First-principles data

With scalar-relativistic PBE0, we obtain for an isolated Ru⁰–La⁰ atom pair (lowest-lying state found, classical elastic scattering, repulsive part of the interaction, vs. relative kinetic energy) (remark: not checked against measurements) a diffusion cross section at 100 eV of 4.94 Å², a diffusion cross section at 300 eV of 3.39 Å², a diffusion cross section at 1000 eV of 1.97 Å² and a diffusion cross section at 3000 eV of 1.07 Å². Calculations on an isolated Kr⁰–In⁰ atom pair (lowest-lying state found, measured from the free-atom dissociation limit) with scalar-relativistic MP2 (remark: not checked against measurements) yield a potential energy of interaction with the atoms 2.6 Å apart of 0.734 eV, a potential energy of interaction with the atoms 2.8 Å apart of 0.346 eV, a potential energy of interaction with the atoms 3 Å apart of 0.143 eV, a potential energy of interaction with the atoms 3.25 Å apart of 0.024 eV and a potential energy of interaction with the atoms 3.5 Å apart of -0.022 eV.